| formula | space group | functional | theoretical band gap [eV] |
|---|---|---|---|
| Co3Ni | Pmmn | TM | 0.00 |